Computed values

formula & space group & system & functional & calculated band gap [eV] \\
\hline
Ga4N2AsSb & P-4m2 & - & HSE06 hybrid DFT & 0.00 \\
stannite Cu$_2$CdGeTe$_4$ & - & (001) in-plane biaxial strain of +2.4%, no out-of-plane cell relaxation & HSE06 hybrid DFT & 0.59 \\